{"compound": "SrNi4B", "space_group": "No. 191", "method": "r2SCAN meta-GGA", "magnetic moment [μB/atom]": 0.00}
{"compound": "Ba7Cu8ZnSi16O48", "space_group": "No. 1", "method": "HSE06 hybrid DFT", "remark": "the magnetic order is undecided", "magnetic moment [μB/atom]": 0.00}
{"compound": "MgZn10Al18HfO40", "space_group": "No. 12", "method": "r2SCAN meta-GGA", "magnetic moment [μB/atom]": 0.00}
{"compound": "CuRhTe4", "space_group": "No. 10", "method": "r²SCAN+D4", "magnetic moment [μB/atom]": 0.00}